ZrSeS (P3m1) / r²SCAN+D4 / density: 4.55 g cm⁻³ / decomposition energy ΔEd (compound minus competing phases): 0 meV atom⁻¹
Li₂AgPb (F4̄3m) / PBE / density: 7.07 g cm⁻³ / decomposition energy ΔEd (compound minus competing phases): -17 meV atom⁻¹ / E_coh: 2.44 eV/atom / total DOS at the Fermi energy: 0.28 per eV per atom
CaLu₂O₄ (Cmcm) / r2SCAN / density: 8.08 g cm⁻³ / decomposition energy ΔEd (compound minus competing phases): 44 meV atom⁻¹ / E_coh: 6.79 eV/atom [measured: CaLu2O4 (CaFe2O4 type, Pnma): density = 8.09 g/cm³ (single crystal, X-ray diffraction)]
LaAlTeO₆ (P3̄1c) / r²SCAN+rVV10 / density: 5.59 g cm⁻³ / E_coh: 5.71 eV/atom